Computed values

At the LAK level, Li2MnV3O8 (R-3m) (at 2 GPa) (remark: doubtful: it includes the strain energy of another functional's geometry) shows an enthalpy difference with respect to the R3m structure of -0.72 meV per atom.

At the DFT-PBE level, zinc sulphide (ZnS) (No. 186) (optimized at 12 GPa from an initial P63mc cell) shows an enthalpy difference with respect to the R3m structure of 0.38 meV per atom.